DFT results

According to PBEsol, trigonal In₅AlP₄As₂ (P3m1, #156) has a Debye temperature (elastic) of 290.7 K.

According to PBEsol, Ta2Nb2AsP3 (Pmm2) has a Debye temperature (elastic) of 462.9 K.